Ti at the Σ3 (112)[1-10] symmetric tilt grain boundary in fcc Cu, substituting for Cu, 1.6 solute atoms per nm²
functional: r2SCAN
min. Ti-Cu interatomic distance, d<sub>min</sub>: 2.51 Å
Bader charge q<sub>B</sub> of the Ti impurity: 1.43 e
grain boundary expansion relative to the clean boundary, measured along the boundary normal: 0.11 Å